Compound & Theory & Remark & Thermodynamic energy threshold E_thr at 0 K [eV] \\
\hline
gas-phase dissociative electron attachment e⁻ + CoCp(SMe2) → Co(SMe2)⁻ (rearranged) + Cp & B2GP-PLYP-D3(BJ)//ωB97X-D3(BJ) & not checked against measurements & 2.34 \\